Computed values

## Ti2Fe3Sb2 in R3m, Bi substituting for Sb (13-fold site), 1 in 8
r²SCAN+rVV10 results
energy of substitution: 1.64 eV

## BaTiS4 in C2/c
PET-MAD-S 1.6 (machine-learned potential) results
E_f: -1.58 eV/atom

## tetragonal Fe3Co intermetallic in No. 129
GGA-PBEsol results
electronic density of states near the Fermi level (within about 0.2 eV): 0.688 states/eV per atom
spin polarisation near the Fermi level: 1.85 %
Hill-averaged shear modulus GH: 99.27 GPa
Young's modulus (Voigt–Reuss–Hill average): 256.3 GPa
elastic stiffness constant C11: 293.8 GPa
elastic stiffness constant C12: 167.2 GPa

## hexagonal ScS (scandium sulfide) in No. 194, (10-10) surface, 9.2 Å thick
r²SCAN results
mean nearest-neighbour (NN) spacing: 2.581 angstrom
separation of the film's two opposite outermost atomic planes: 8.242 angstrom
smallest interatomic separation: 2.555 angstrom

## hexagonal Ti3Co2Al3 intermetallic in No. 189, Ti_Co (q = 0) defect, 24-atom simulation cell
GGA-PBEsol results
electronic density of states near the Fermi level (within about 0.4 eV): 0.798 states/eV per atom

## La6GaSb2 (lanthanum gallium antimonide), (10-10) surface slab, slab thickness of about 15 Å, indexed in the ordered cell, La atoms nearest the surface replaced with Ce
GGA-PBEsol results
mean nearest-neighbour (NN) spacing: 3.156 angstrom
out-of-plane distance between the outermost atoms: 12.80 angstrom
substituent–host nearest-neighbor distance in the film: 3.125 angstrom

## rhombohedral CoCuO3 (cobalt copper oxide) in No. 148, (11-20) surface, 9.7 Å thick
GGA-PBEsol results
remark: doubtful
net spin moment: 0.04 μB per atom

## tetragonal W2Mo intermetallic in No. 139
DFT-LDA results
electronic density of states near the Fermi level (within about 0.2 eV): 0.521 states/eV per atom
average band velocity magnitude at EF: 7.198 10⁵ m/s